First-principles data

- CsBaIrH6 (space group F-43m), (110) surface plane, thickness t = 11.7 Å: vdW-DF3-opt1 theoretical smallest direct gap 2.513 eV
- Ba2VO4 (space group I4/mmm), (001) surface plane, thickness t = 6.6 Å: r2SCAN meta-GGA surface energy 0.37 J/m2
- In2Ga2Al3Sb7 (space group P1), neutral In vacancy (site 1 of 2), 28-atom cell: HSE06 hybrid DFT (remark: doubtful) net spin moment of the cell 0.500 μB, largest spin moment on one atom 0.225 μB
- In2Au2Sn3 (space group I4mm), substitutional Hg impurity at the In site (Hg_{In}) (12-fold site), 1 out of 10: MS-B86bl (remark: doubtful: it includes the strain energy of another functional's geometry) substitution energy 0.05 eV